Within r²SCAN, AsBa₂OS₅Sc (I4mm) (remark: doubtful: the cell and its end members may not have kept one structure) is found to have an energy of mixing ΔE_mix (reference states: Ba₂ScAsO₆ and Ba₂ScAsS₆, both in space group Fm-3m) of 41.94 meV per atom.